Computed values

Formula, Symmetry, Case, Method, Largest lasting moment of a d shell in the paramagnet [μB], Largest instantaneous moment of a d shell [μB]
ilmenite-type ZnGeO3, R-3, "Co substituting for Zn, 1 in 8", PBEsol+DMFT, 2.879, 2.901
ZnCo2RhSc4, R-3m, -, PBEsol+DMFT, 0.306, 1.467